crystal  symmetry  system  method  result
CdSb2  I4122  +1.5% biaxial strain in the (110) plane  DFT (LDA)  average DOS within approximately ±0.2 eV of the Fermi level 0.139 states/eV per atom; energy difference ΔE with respect to the unstrained lattice 3.608 meV per atom; mean in-plane stress (negative in compression) 1.182 GPa
LaAuAl3  I4mm  -  SOGGA  average DOS within approximately ±0.2 eV of the Fermi level 0.247 states/eV per atom; directionally averaged bare plasma frequency 4.137 eV; bare in-plane plasma frequency ωp,ab 4.246 eV; ħω_p,c 3.908 eV; product of resistivity and electron mean free path, averaged over directions 21.90 10⁻¹⁶ Ω m²; basal-plane ρλ 21.37 10⁻¹⁶ Ω m²
Sn2NbTe6  C2/m  -  hybrid DFT (HSE06)  average DOS within approximately ±0.2 eV of the Fermi level 0.416 states/eV per atom
ZrAg2In  F-43m  -  WC  average DOS within approximately ±0.2 eV of the Fermi level 0.499 states/eV per atom; average vF 4.545 10⁵ m/s
Au4InSn3  Pmm2  on the lattice of Au4AgSn3  DFT-PBEsol  average DOS within approximately ±0.2 eV of the Fermi level 0.314 states/eV per atom
Ga3AsBi2  I-4m2  -  hybrid DFT (HSE06)  average DOS within approximately ±0.2 eV of the Fermi level 0.016 states/eV per atom
ordered LaTa0.5Nb1.5Au2  C222  on the lattice of La2TaNb3Ir4  SG4  average DOS within approximately ±0.2 eV of the Fermi level 1.377 states/eV per atom
YSc2InN  P4/mmm  +1.5% uniaxial strain along [110], other dimensions held  HSE12  average DOS within approximately ±0.2 eV of the Fermi level 0.382 states/eV per atom; energy difference ΔE with respect to the unstrained lattice 3.187 meV per atom; σ (uniaxial, tension positive) 3.480 GPa
Mg2YAs2  P-3m1  -  M06-SX  average DOS within approximately ±0.2 eV of the Fermi level 0.242 states/eV per atom
Zr2P2O  C2/m  -  MS0  average DOS within approximately ±0.2 eV of the Fermi level 0.139 states/eV per atom
CuCo2Al3  P4/mmm  -  WC  average DOS within approximately ±0.2 eV of the Fermi level 0.416 states/eV per atom
Rh3Mg2In  P4/mmm  -  MS-PBEl  average DOS within approximately ±0.2 eV of the Fermi level 0.389 states/eV per atom
antiperovskite Ca3AuN  -  -  TPSS  average DOS within approximately ±0.2 eV of the Fermi level 0.514 states/eV per atom
ZnPbAsSb  Cc  on the lattice of ZnSnAsSb  DFT (r2SCAN)  average DOS within approximately ±0.2 eV of the Fermi level 0.051 states/eV per atom
Sc4N3  I4/mmm  -  optB88-vdW  average DOS within approximately ±0.2 eV of the Fermi level 0.351 states/eV per atom
HfZr2Pd  P4/mmm  -  BEEF-vdW  average DOS within approximately ±0.2 eV of the Fermi level 0.929 states/eV per atom; average vF 3.140 10⁵ m/s
Hf3WAl2  P-3m1  -  DFT (r2SCAN)  average DOS within approximately ±0.2 eV of the Fermi level 0.227 states/eV per atom
W4Rh  R-3m  -  hybrid DFT (HSE06)  average DOS within approximately ±0.2 eV of the Fermi level 0.937 states/eV per atom
AlGe  Cmc21  -  TM  average DOS within approximately ±0.2 eV of the Fermi level 0.161 states/eV per atom; average vF 10.41 10⁵ m/s
Ga2AlN2P  P3m1  -1% biaxial strain in the (11-20) plane  mTASK  average DOS within approximately ±0.2 eV of the Fermi level 0.036 states/eV per atom
HfTaNbC3  P3m1  -1.2% biaxial strain in the (11-20) plane  rev-vdW-DF2  average DOS within approximately ±0.2 eV of the Fermi level 0.282 states/eV per atom
LuAl2Si2  P-3m1  +1.6% biaxial strain in the (0001) plane  r²SCAN+SOC  average DOS within approximately ±0.2 eV of the Fermi level 0.267 states/eV per atom; energy difference ΔE with respect to the unstrained lattice 4.984 meV per atom; mean in-plane stress (negative in compression) 2.517 GPa
SrIrZn2  R3m  -  DFT (r2SCAN)  average DOS within approximately ±0.2 eV of the Fermi level 0.458 states/eV per atom; average vF 4.509 10⁵ m/s; directionally averaged bare plasma frequency 4.107 eV; bare in-plane plasma frequency ωp,ab 4.655 eV; ħω_p,c 2.692 eV; product of resistivity and electron mean free path, averaged over directions 18.21 10⁻¹⁶ Ω m²
Pt2Ni2CuRu3  Fmmm  -1% biaxial strain in the (001) plane  DFT (r2SCAN)  average DOS within approximately ±0.2 eV of the Fermi level 1.406 states/eV per atom; energy difference ΔE with respect to the unstrained lattice 2.419 meV per atom; mean in-plane stress (negative in compression) -3.300 GPa
NbWSi2C4  P3m1  -  DFT (LDA)  average DOS within approximately ±0.2 eV of the Fermi level 0.369 states/eV per atom
RuMoCN  Amm2  -  AM05+SOC  average DOS within approximately ±0.2 eV of the Fermi level 0.468 states/eV per atom
La3AuN3  P4/mmm  -  DFT (LDA)  average DOS within approximately ±0.2 eV of the Fermi level 0.272 states/eV per atom
ZrTi2S5Se  P3m1  -  DFT (LDA)  average DOS within approximately ±0.2 eV of the Fermi level 0.187 states/eV per atom
Ta4Cr  R-3m  -  DFT (r2SCAN)  average DOS within approximately ±0.2 eV of the Fermi level 1.065 states/eV per atom
LaYSn2  P4/mmm  -  LDA (VWN)  average DOS within approximately ±0.2 eV of the Fermi level 0.954 states/eV per atom
InCu  P63/mmc  -  rev-vdW-DF2  average DOS within approximately ±0.2 eV of the Fermi level 0.449 states/eV per atom; average vF 10.23 10⁵ m/s
HfRh2Ni  P4/mmm  -  AM05  average DOS within approximately ±0.2 eV of the Fermi level 1.015 states/eV per atom; average vF 3.207 10⁵ m/s